Within r²SCAN+U, La₂FeSnO₆ (R3̄, no. 148) is found to have a Sn 5s orbital occupancy per atom of 0.6, a centre of gravity of the occupied Sn 5s states with respect to the top of the valence band of -8.19 eV, a Sn 5p orbital occupancy per atom of 0.8, a centre of gravity of the occupied Sn 5p states with respect to the top of the valence band of -5.61 eV, an O 2p orbital occupancy per atom of 5.0 and a centre of gravity of the occupied O 2p states with respect to the top of the valence band of -3.86 eV.
BaZn₂As₂ (Fddd, no. 70) was studied in r²SCAN+rVV10, where its Ba 5p orbital occupancy per atom equals 6.0, its centre of gravity of the occupied Ba 5p states with respect to the top of the valence band equals -13.96 eV, its Zn 3d orbital occupancy per atom equals 10, its centre of gravity of the occupied Zn 3d states with respect to the top of the valence band equals -7.47 eV, its As 4s orbital occupancy per atom equals 1.8 and its centre of gravity of the occupied As 4s states with respect to the top of the valence band equals -10.91 eV.
CrSnSe₂ (P1, no. 1) was studied in DFT-r2SCAN, where its Cr 3d orbital occupancy per atom equals 4.8, its centre of gravity of the occupied Cr 3d states with respect to the top of the valence band equals -2.17 eV, its Sn 5s orbital occupancy per atom equals 1.8, its centre of gravity of the occupied Sn 5s states with respect to the top of the valence band equals -5.89 eV, its Sn 5p orbital occupancy per atom equals 1.9 and its Se 4p orbital occupancy per atom equals 4.6.
NbNiIn (F-43m) was studied in DFT-r2SCAN, where its In 5p orbital occupancy per atom equals 2.4 and its centre of gravity of the occupied In 5p states with respect to the top of the valence band equals -2.44 eV.